DFT results

| compound | theory | remark | minimum La–S distance for defect charge +1 [Å] | Bader partial charge on the La atom, cell charge +1 [e] | minimum La–S distance for defect charge 0 [Å] | Bader partial charge on the La atom, cell charge 0 [e] | minimum La–S distance for defect charge -1 [Å] | Bader partial charge on the La atom, cell charge -1 [e] |
|---|---|---|---|---|---|---|---|---|
| Mo-substitutional La in freestanding ML 2H-MoS2 | hybrid DFT (HSE06) | such sites, shapes and spins missed their lab check | 2.65 | 1.69 | 2.68 | 1.66 | 2.72 | 1.63 |